Computed values

cubic magnesium titanium trioxide in Pm-3m
functional: PBE
remark: doubtful
mh* (harmonic average over directions): 1.437 m₀

Ga4Al3As7 in R3m
functional: PBEsol
mh* (harmonic average over directions): 0.138 m₀

orthorhombic Ge3Si7 in Imm2, biaxially strained by +3% in the (001) plane, cell otherwise fixed
functional: PBE
mh* (harmonic average over directions): 0.139 m₀
strain-induced change in total energy: 21.25 meV atom⁻¹
mean in-plane stress (negative in compression): 4.967 GPa

monoclinic lanthanum yttrium scandium oxide (LaYSc2O6) in Cm, +1% (001) biaxial strain
functional: vdW-DF-cx
mh* (harmonic average over directions): 1.691 m₀